Simulation summary

CsNi2Se2 in I4/mmm by GGA-PBE → net moment 0.00 μB/atom